Task: estimate the binary-encounter-Bethe (BEB) theory on Hartree-Fock orbitals with an ωB97M-V threshold result for gaseous GaCl3(NMe3) (name: trichloro(trimethylamine)gallium) (remark: not checked against measurements).
Answer: Maxwellian EII rate coefficient at kT_e = 2 eV 3e-16 m³/s, Maxwellian EII rate coefficient at kT_e = 3 eV 3e-15 m³/s, Maxwellian EII rate coefficient at kT_e = 5 eV 2.3e-14 m³/s and Maxwellian EII rate coefficient at kT_e = 10 eV 1.4e-13 m³/s

Task: estimate the PBEsol result for a free-standing 1.06 nm thick (10-10) film of Co (P63/mmc) (10 atomic layers, both faces Co-terminated and cut 0.71 Å above the next layer, 300 K, current along [1-210]) (remark: not checked against measurements).
Answer: ballistic Landauer conductance per width 16.5 G₀/nm, ballistic Landauer conductance per cross-sectional area G/A 1.20 ×10¹⁵ S/m², conductance per unit cross section relative to bulk in the ballistic limit 1.08, electrical conductivity normalized to the bulk value for the same constant relaxation time 1.12 and percentage of ballistic conductance carried by majority-spin electrons 45 %

Task: estimate the scalar-relativistic CCSD(T) result for an isolated pair of neutral Te and Tl atoms (lowest electronic state found, relative to the separate atoms) (remark: not checked against measurements; lacks spin-orbit coupling, which matters here).
Answer: interatomic potential energy U(r) at r = 1.2 Å 150.4 eV, interatomic potential energy U(r) at r = 1.3 Å 97.32 eV, interatomic potential energy U(r) at r = 1.4 Å 63.37 eV, interatomic potential energy U(r) at r = 1.5 Å 41.30 eV, interatomic potential energy U(r) at r = 1.6 Å 26.71 eV and interatomic potential energy U(r) at r = 1.8 Å 10.37 eV

Task: estimate the PBEsol ΔSCF on r²SCAN geometries result for a Si atom (bonded to 4 O at 1.61 to 1.62 Å; 5.3 Å into the amorphous SiO2 from the electrode's outer plane) in a stack of amorphous SiO2 between Mo(110) electrodes with 1.8 more O per nm² (remark: atoms' shifts narrowly missed their lab check; one small model of the interface; the stack has a lower, rebuilt form; the oxide's binding energies are probably too high).
Answer: Si 2p binding energy relative to the Fermi level, calibrated to one measured line 103.41 eV